First-principles data

Within MACE-MPA-0+D3(BJ) (machine-learned potential), the (112̄0) surface of TiO₂ (space group P6₂22) (6.7 Å thick layer) is found to have a surface energy γ of 0.66 J m⁻². Experiment gives TiO2 (rutile, P42/mnm) a mean surface energy of 2.2 J/m² (calorimetry).

The (100) surface of tetragonal HfO₂ (7.1 Å thick layer) was studied in PET-OMAD-S+D3(BJ) (machine-learned potential), where its surface energy γ equals 1.65 J m⁻².

The (100) surface of theta-Al₂Cu (9.1 Å thick layer) was studied in PBEsol (remark: doubtful: it includes the strain energy of another functional's geometry), where its surface energy γ equals 1.49 J m⁻².

The (11-20) surface of GaAlAsBi (space group R3m) (10.8 Å film) was studied in PBE+D3(BJ), where its surface energy γ equals 0.56 J m⁻².